Computed values

| compound | case | functional | remark | result |
|---|---|---|---|---|
| HF₂⁻ attack on a Ge(OH)₂F-SiH₃ cluster representing SiGe with Ge–Si bond rupture in aqueous medium | 3 additional explicit water molecules, 1 M etchant, associative mechanism | PBE0-D3(BJ)/SMD//B3LYP-D4 | this method missed its lab check; the change with temperature is unreliable; B3LYP-D4 and ωB97M-V disagree, so the saddle may be misplaced; ωB97M-V's barriers for Ge and SiGe are far above those from measured etch rates | common logarithm of the transition-state theory (TST) rate per bond per second in 1 molar etchant at 80 °C -11.9 |
| aqueous-phase acidic hydrolysis of the silicon–nitrogen bond by H₃O⁺ in silicon nitride modeled as the Si(NH₂)₂(OH)-N(SiH₃)₂ cluster | 3 additional explicit water molecules, 1 M etchant, associative mechanism | PBE0-D3(BJ)/SMD//B3LYP-D4 | this method missed its lab check; the change with temperature is unreliable; probably overstates the barrier, as another protonated group would leave first; ωB97M-V's Si-N barriers are far below those from measured etch rates | common logarithm of the transition-state theory (TST) rate per bond per second in 1 molar etchant at 80 °C 2.3; common logarithm of the transition-state theory (TST) rate per bond per second in 1 molar etchant at 160 °C 3.9 |
| the aqueous cleavage of the Si-Ge bond of SiHF2-GeH3 (a cluster model of SiGe) by OH⁻ | 3 further explicit waters, etchant at 1 mol/L, associative path | PBE0-D3(BJ)/SMD//B3LYP-D4 | this method missed its lab check; the change with temperature is unreliable; rough, as its top isn't a saddle; ωB97M-V's barriers for Ge and SiGe are far above those from measured etch rates | common logarithm of the transition-state theory (TST) rate per bond per second in 1 molar etchant at 80 °C 5.1 |
| neutral In–Sb bond hydrolysis in In(OH)₂(H₂O)–SbH₂ (InSb cluster model) in water | +3 explicit H2O, pure H2O, hydrolysis | PBE0-D3(BJ)/SMD//B3LYP-D4 | this method missed its lab check; the change with temperature is unreliable; the metal has fewer neighbors than in many solids, so may react far more easily than its film; the metal may hold too few waters; ωB97M-V's barriers on metals are below measured ones | log10(k_Eyring/s⁻¹) per bond at 80 °C in pure water -5.4; log10(k_Eyring/s⁻¹) per bond at 160 °C in pure water -3.4 |
| aqueous cleavage of the Si-O bond of Si(CH3)2-O in the ring Si(CH3)2O(SiH2O)2 (a cluster model of a low-k organosilicate) by water (helped by H3PO4) | explicit solvation by 3 extra waters, 1 molar etchant, direct channel, not via an adduct | PBE0-D3(BJ)/SMD//B3LYP-D4 | this method missed its lab check; the change with temperature is unreliable | common logarithm of the transition-state theory (TST) rate per bond per second in 1 molar etchant at 80 °C -2.5; common logarithm of the transition-state theory (TST) rate per bond per second in 1 molar etchant at 160 °C -1.5 |
| Cl⁻ attack on a Ga(OH)₂(H₂O)-OGa(OH)₂(H₂O) cluster representing Ga₂O₃ with Ga–O bond rupture in aqueous medium | extra explicit waters: 3, etchant: 1 M, path: new group binds to the metal first | r2SCAN-D4/SMD//B3LYP-D4 | this method missed its lab check; the change with temperature is unreliable; the metal has fewer neighbors than in many solids, so may react far more easily than its film; the metal may hold too few waters; ωB97M-V's barriers on metals are below measured ones; forms with a further bridge, which can be much lower, were left out | common logarithm of the transition-state theory (TST) rate per bond per second in 1 molar etchant at 80 °C 9.3 |
| wet-etch step in which aqueous HF cleaves the Si-H bond of SiGe (modeled as the cluster SiH(GeH₃)₂-H) | 3 additional explicit water molecules, 1 M etchant, associative mechanism | r2SCAN-D4/SMD//B3LYP-D4 | this method missed its lab check; the change with temperature is unreliable | common logarithm of the transition-state theory (TST) rate per bond per second in 1 molar etchant at 80 °C 0.8 |
| aqueous silicon–hydrogen bond oxidation in the SiH(SiH₃)₂–H cluster model of Si with Br₂ as the oxidizer | 3 extra explicit waters, c(etchant) = 1 mol/L, oxidation in one step | r2SCAN-D4/SMD//B3LYP-D4 | this method missed its lab check; the change with temperature is unreliable; rough, as its top isn't a saddle | common logarithm of the transition-state theory (TST) rate per bond per second in 1 molar etchant at 80 °C 5.8 |
| breaking of the Zr-O bond by aqueous F⁻ in zirconium silicate modeled as the cluster Zr(OH)₃-OSi(OH)₃ | extra explicit waters: 3, etchant: 1 M, path: new group binds to the metal first | ωB97M-V/C-PCM//B3LYP-D4 | this method missed its lab check; the change with temperature is unreliable; the metal has fewer neighbors than in many solids, so may react far more easily than its film; the metal may hold too few waters; ωB97M-V's barriers on metals are below measured ones; forms with a further bridge, which can be much lower, were left out | common logarithm of the transition-state theory (TST) rate per bond per second in 1 molar etchant at 80 °C 3.8 |
| Si-N cleavage reaction in the SiN_x wet etch by aqueous H₃PO₄ (model cluster Si(NH₂)₃-NHSiF₃) | 3 additional explicit water molecules, 1 M etchant, associative mechanism | LC-ωPBE-D3(BJ)/SMD//B3LYP-D4 | this method missed its lab check; the change with temperature is unreliable; probably overstates the barrier, as another protonated group would leave first; ωB97M-V's Si-N barriers are far below those from measured etch rates | common logarithm of the transition-state theory (TST) rate per bond per second in 1 molar etchant at 80 °C -6.6; common logarithm of the transition-state theory (TST) rate per bond per second in 1 molar etchant at 160 °C -3.1 |
| HBr attack on a GaCl₂(H₂O)-AsH₂ cluster representing GaAs with Ga–As bond rupture in aqueous medium | microsolvated by 3 additional H2O, c(preassociated etchant) = 1 mol/L, entering ligand first adds to the metal center | PBE0-D3(BJ)/SMD//B3LYP-D4 | this method missed its lab check; the change with temperature is unreliable; the metal has fewer neighbors than in many solids, so may react far more easily than its film; the metal may hold too few waters; ωB97M-V's barriers on metals are below measured ones | base-10 logarithm of the per-bond Eyring rate in s⁻¹ at 80 °C and a pre-associated etchant concentration of 1 mol L⁻¹ 6.5 |
| B–F bond-breaking reaction between [B(OH)F₂-F]⁻ and OH⁻ in aqueous medium | dissociative mechanism, 3 additional explicit waters, etchant concentration 1 mol/L | LC-ωPBE-D3(BJ)/SMD//B3LYP-D4 | this method missed its lab check; the change with temperature is unreliable; continuum solvation is poor at so high a charge | common logarithm of the transition-state theory (TST) rate per bond per second in 1 molar etchant at 80 °C -2.4 |
| the aqueous cleavage of the Ge-H bond of GeH(GeH3)2-H (a cluster model of germanium) by F⁻ | no further explicit waters, etchant at 1 mol/L, direct path with no adduct | LC-ωPBE-D3(BJ)/SMD//B3LYP-D4 | this method missed its lab check; the change with temperature is unreliable; rough, as its top isn't a saddle; with so few waters the separated reactants lie too high, so the etchant seems too reactive; ωB97M-V's barriers for Ge and SiGe are far above those from measured etch rates | common logarithm of the transition-state theory (TST) rate per bond per second in 1 molar etchant at 80 °C -6.3 |
| the aqueous oxidation of the Ge-H bond of GeH(SiH3)F-H (a cluster model of SiGe) by H2O2 | 3 further explicit waters, etchant at 1 mol/L, multistep oxidation | LC-ωPBE-D3(BJ)/SMD//B3LYP-D4 | this method missed its lab check; the change with temperature is unreliable; ωB97M-V's barriers for Ge and SiGe are far above those from measured etch rates | common logarithm of the transition-state theory (TST) rate per bond per second in 1 molar etchant at 80 °C -12.4 |
| HF attack on a Si(OH)₃-NHCH₃ cluster representing SiCN with Si–N bond rupture in aqueous medium | 3 additional explicit water molecules, 1 M etchant, associative mechanism | LC-ωPBE-D3(BJ)/SMD//B3LYP-D4 | this method missed its lab check; the change with temperature is unreliable; ωB97M-V's Si-N barriers are far below those from measured etch rates | common logarithm of the transition-state theory (TST) rate per bond per second in 1 molar etchant at 80 °C 8.9 |
| the aqueous oxidation of the Ge-Ge bond of GeH(GeH3)2-GeH3 (a cluster model of germanium) by peracetic acid | 3 further explicit waters, etchant at 1 mol/L, one-step oxidation | PBE0-D3(BJ)/SMD//B3LYP-D4 | this method missed its lab check; the change with temperature is unreliable; B3LYP-D4 and ωB97M-V disagree, so the saddle may be misplaced; ωB97M-V's barriers for Ge and SiGe are far above those from measured etch rates | common logarithm of the transition-state theory (TST) rate per bond per second in 1 molar etchant at 80 °C -7.4 |
| aqueous cleavage of the Si-N bond of Si(NH2)-NH at a corner of the cage Si4(NH)6, whose other corners bear H (a cluster model of silicon nitride) by water | in neat water with 3 additional explicit waters, associative route | r2SCAN-D4/SMD//B3LYP-D4 | this method missed its lab check; the change with temperature is unreliable; ωB97M-V's Si-N barriers are far below those from measured etch rates | log10(k_Eyring/s⁻¹) per bond at 80 °C in pure water 1.4; log10(k_Eyring/s⁻¹) per bond at 160 °C in pure water 1.9 |
| the aqueous cleavage of the Si-O bond of Si(OH)2-O in the ring Si(OH)2O(SiH2O) (a cluster model of strained SiO2) by OH⁻ | 3 further explicit waters, etchant at 1 mol/L, associative path | r2SCAN-D4/SMD//B3LYP-D4 | this method missed its lab check; the change with temperature is unreliable | common logarithm of the transition-state theory (TST) rate per bond per second in 1 molar etchant at 80 °C 7.1 |
| aqueous Si–N cleavage of the Si(NHSiH₃)(OH)₂-NHSiH₃ cluster model of SiN_x with water as the reactant and H₃PO₄ as the promoter | 3 additional explicit water molecules, 1 M etchant, associative mechanism | ωB97M-V/C-PCM//B3LYP-D4 | this method missed its lab check; the change with temperature is unreliable; ωB97M-V's Si-N barriers are far below those from measured etch rates | common logarithm of the transition-state theory (TST) rate per bond per second in 1 molar etchant at 80 °C 2.8; common logarithm of the transition-state theory (TST) rate per bond per second in 1 molar etchant at 160 °C 2.6 |
| aqueous cleavage of the Si-N bond of Si(OPO(OH)2)(OH)2-NHSiH3 (a cluster model of nitride in phosphoric acid) by OH⁻ | 3 additional explicit water molecules, 1 M etchant, associative mechanism | PBE0-D3(BJ)/SMD//B3LYP-D4 | this method missed its lab check; the change with temperature is unreliable; ωB97M-V's Si-N barriers are far below those from measured etch rates | common logarithm of the transition-state theory (TST) rate per bond per second in 1 molar etchant at 80 °C 3.6 |
| rupture of the silicon–carbon bond of the low-k organosilicate model compound SiF₃-CH₃ by the F⁻ anion in an aqueous medium | 1 further explicit water, etchant at 1 mol/L, associative path | ωB97M-V/C-PCM//B3LYP-D4 | this method missed its lab check; the change with temperature is unreliable; with so few waters the separated reactants lie too high, so the etchant seems too reactive | common logarithm of the transition-state theory (TST) rate per bond per second in 1 molar etchant at 80 °C -6.6 |
| the aqueous cleavage of the Si-O bond of Si(OSi(OH)3)2F-OSi(OH)3 (a cluster model of SiO2) by H3PO4 | 3 further explicit waters, etchant at 1 mol/L, associative path | ωB97M-V/C-PCM//B3LYP-D4 | this method missed its lab check; the change with temperature is unreliable | common logarithm of the transition-state theory (TST) rate per bond per second in 1 molar etchant at 80 °C -1.3; common logarithm of the transition-state theory (TST) rate per bond per second in 1 molar etchant at 160 °C -1.0 |
| the aqueous cleavage of the Si-N bond of Si(NHSiH3)2F-NHSiH3 (a cluster model of silicon nitride) by H2SO4 | 3 further explicit waters, etchant at 1 mol/L, its parts already together, associative path | LC-ωPBE-D3(BJ)/SMD//B3LYP-D4 | this method missed its lab check; the change with temperature is unreliable; another path, with a much lower barrier, may be taken instead; ωB97M-V's Si-N barriers are far below those from measured etch rates | base-10 logarithm of the per-bond Eyring rate in s⁻¹ at 80 °C and a pre-associated etchant concentration of 1 mol L⁻¹ 7.8; base-10 logarithm of the per-bond Eyring rate in s⁻¹ at 160 °C and a pre-associated etchant concentration of 1 mol L⁻¹ 7.0 |
| water-induced Ge–O bond scission in the SiGe-oxide model cluster Ge(OH)₂F-OSiH₃ in aqueous media | in neat water with 3 additional explicit waters, associative route | r2SCAN-D4/SMD//B3LYP-D4 | this method missed its lab check; the change with temperature is unreliable | log10(k_Eyring/s⁻¹) per bond at 80 °C in pure water 8.3; log10(k_Eyring/s⁻¹) per bond at 160 °C in pure water 7.8 |
| the aqueous cleavage of the Si-N bond of Si(OH)3-NH2 (a cluster model of silicon nitride) by HF with H3O⁺ | 3 further explicit waters, etchant at 1 mol/L, its parts already together, associative path | DLPNO-CCSD(T)/CBS//B3LYP-D4 plus ωB97M-V/SMD solvation | this method missed its lab check; the change with temperature is unreliable; ωB97M-V's Si-N barriers are far below those from measured etch rates | base-10 logarithm of the per-bond Eyring rate in s⁻¹ at 80 °C and a pre-associated etchant concentration of 1 mol L⁻¹ 9.5 |
| the aqueous cleavage of the Ga-P bond of GaCl2(H2O)-PH2 (a cluster model of GaP) by HCl | 3 further explicit waters, etchant at 1 mol/L, its parts already together, a path on which the metal first binds the new group | PBE0-D3(BJ)/SMD//B3LYP-D4 | this method missed its lab check; the change with temperature is unreliable; the metal has fewer neighbors than in many solids, so may react far more easily than its film; the metal may hold too few waters; ωB97M-V's barriers on metals are below measured ones | base-10 logarithm of the per-bond Eyring rate in s⁻¹ at 80 °C and a pre-associated etchant concentration of 1 mol L⁻¹ 8.1 |
| HF attack on a Sn(OH)₃-OSn(OH)₃ cluster representing SnO₂ with Sn–O bond rupture in aqueous medium | 1 further explicit water, etchant at 1 mol/L, a path on which the metal first binds the new group | PBE0-D3(BJ)/SMD//B3LYP-D4 | this method missed its lab check; the change with temperature is unreliable; the metal has fewer neighbors than in many solids, so may react far more easily than its film; the metal may hold too few waters; ωB97M-V's barriers on metals are below measured ones; forms with a further bridge, which can be much lower, were left out | common logarithm of the transition-state theory (TST) rate per bond per second in 1 molar etchant at 80 °C 5.7 |
| Si-Si bond cleavage in Si(SiH₃)₃-SiH₃ (a cluster model of silicon) by HF in aqueous solution | 3 additional explicit water molecules, 1 M etchant, associative mechanism | ωB97M-V/C-PCM//B3LYP-D4 | this method missed its lab check; the change with temperature is unreliable | common logarithm of the transition-state theory (TST) rate per bond per second in 1 molar etchant at 80 °C -12.0 |
| Si cluster model SiH(SiH₃)₂-H undergoing Si-H oxidation by aqueous HO₂⁻ | 3 additional explicit water molecules, 1 M etchant, stepwise oxidation | LC-ωPBE-D3(BJ)/SMD//B3LYP-D4 | this method missed its lab check; the change with temperature is unreliable | common logarithm of the transition-state theory (TST) rate per bond per second in 1 molar etchant at 80 °C -4.4 |
| the aqueous cleavage of the Ga-P bond of Ga(OH)2(H2O)-PH2 (a cluster model of GaP) by water | 3 further explicit waters, in pure water, hydrolysis | r2SCAN-D4/SMD//B3LYP-D4 | this method missed its lab check; the change with temperature is unreliable; the metal has fewer neighbors than in many solids, so may react far more easily than its film; the metal may hold too few waters; ωB97M-V's barriers on metals are below measured ones | log10(k_Eyring/s⁻¹) per bond at 80 °C in pure water 4.6; log10(k_Eyring/s⁻¹) per bond at 160 °C in pure water 5.3 |
| attack of aqueous OH⁻, accompanied by N(CH₃)₄⁺, that breaks the Ge–Ge bond of the Ge cluster model GeH₂(GeH₃)-GeH₃ | adduct-free direct pathway, 1 M etchant as a preformed complex, 3 added explicit waters | PBE0-D3(BJ)/SMD//B3LYP-D4 | this method missed its lab check; the change with temperature is unreliable; ωB97M-V's barriers for Ge and SiGe are far above those from measured etch rates | base-10 logarithm of the per-bond Eyring rate in s⁻¹ at 80 °C and a pre-associated etchant concentration of 1 mol L⁻¹ -2.9 |
| Si–N bond cleavage by F⁻ in the silicon nitride cluster model Si(NH₂)₂F-NHSiH₃ in aqueous solution | 1 further explicit water, etchant at 1 mol/L, associative path | DLPNO-CCSD(T)/CBS//B3LYP-D4 plus ωB97M-V/SMD solvation | this method missed its lab check; the change with temperature is unreliable; with so few waters the separated reactants lie too high, so the etchant seems too reactive; ωB97M-V's Si-N barriers are far below those from measured etch rates | common logarithm of the transition-state theory (TST) rate per bond per second in 1 molar etchant at 80 °C 0.0 |